Simulation summary

CuBi (Pmma)
functional: anisotropic Eliashberg theory in PBEsol
superconducting transition temperature from anisotropic Eliashberg theory: 1.1 K
expt.: CuBi (phase not stated): superconducting temperature 1.33 K